DFT results

- BaIrPd2In4 (R-3m), 193Ir Mössbauer spectrum: r2SCAN QS(Ir) -0.31 mm/s, V_zz at the Ir nucleus -2.02 ×10²¹ V/m², asymmetry parameter η of the Ir EFG tensor 0.00